Computed values

Task: estimate the PBEsol+D3(BJ) result for Be3HgS2Se2 in Pmm2.
Answer: mean electron mass 0.23 electron masses

Q: What does PBEsol give for Ba2O6PbZr in P4/mmm?
A: The mean electron mass is 0.21 electron masses.

Q: What does rev-vdW-DF2 give for Pb8S3Se5 in Pm (remark: doubtful)?
A: The mean electron mass is 0.14 electron masses.

Task: estimate the PBE result for ordered Ge0.125Si0.875C in R3m.
Answer: mean electron mass 0.45 electron masses

Task: estimate the TPSS result for LiGaO2 in I41/amd.
Answer: mean electron mass 0.33 electron masses

Task: estimate the PBEsol result for Mg6As3P in R-3m.
Answer: mean electron mass 0.10 electron masses

Task: estimate the r2SCAN result for ordered Na0.75Li0.25Br in P-43m.
Answer: mean electron mass 0.41 electron masses

Task: estimate the WC result for ScTaO4 in P-4m2 (remark: doubtful).
Answer: mean electron mass 0.63 electron masses

Task: estimate the PBE result for GeO4Ti in P-421m (on the lattice of SnGeO4).
Answer: mean electron mass 1.76 electron masses

Q: What does PBEsol give for ordered In1.5Ga0.5O3 in R3 (-1.6% biaxial strain in the (0001) plane)?
A: The mean electron mass is 0.18 electron masses.

Task: estimate the PBEsol result for O6Sr2TiZr in P4/mmm.
Answer: mean electron mass 0.58 electron masses

Q: What does GLLB-SC give for Al4SSeTe2 in P3m1 (-2% uniaxial strain along [1-100])?
A: The mean electron mass is 0.44 electron masses.

Q: What does PBE give for AlGaO3 in Cm (+2% uniaxial strain along [010])?
A: The mean electron mass is 0.30 electron masses.

Q: What does PBEsol give for AuBiO8Te2 in P2 (remark: doubtful: the cell's symmetry or starting geometry may have kept it from a lower structure)?
A: The mean electron mass is 0.69 electron masses.

Q: What does LDA give for IPSn in Cm?
A: The mean electron mass is 0.24 electron masses.

Task: estimate the PBEsol result for an isolated sheet of Sc2SeTe2 (+1.2% uniaxial strain in its plane, at right angles to a shortest lattice vector) (remark: doubtful).
Answer: mean electron mass 0.51 electron masses